{"formula": "amorphous Ti–Bi–Ta–La–O (11.4 at.% Ti, 10.7 at.% Bi, 8.3 at.% Ta, 4.1 at.% La and 65.6 at.% O)", "xc": "r²SCAN+rVV10", "remark": "a learned potential made the glass; this method failed its lab check; its conductivities tend to be low", "κ at 300 K in the Allen-Feldman model [W m⁻¹ K⁻¹]": 0.703, "thermal diffusivity at 300 K [mm²/s]": 0.304}